First-principles data

Crystal & Case & Functional & Remark & Energy barrier measured from the adsorbed state [eV] & E$_{TS}$ relative to separated reactants [eV] & Backward reaction barrier [eV] \\
\hline
bare TiN(100) & reaction ZrCl4 → ZrCl3* + Cl* (dissociative adsorption), 1.16 nm² cell & rev-vdW-DF2//r2SCAN+rVV10 & r2SCAN+rVV10 missed its lab check on barriers & 1.42 & -1.97 & 0.06 \\